First-principles data

* OH-terminated α-cristobalite SiO2(101) with 4.9 single Si-OH groups per nm², band of the O-H stretch of hydrogen-bonded OH bonded to Hf and Si (one mode per cell) at the reacting site before the step O-HfCl3* + H2 → O-HfHCl2* + HCl (earlier: HfCl4 binds at O-H and loses Cl as HCl), supercell cross-section 1.6 nm²: GGA-PBEsol (remark: such values missed their lab check in r2SCAN+rVV10) harmonic wavenumber 3267 cm-1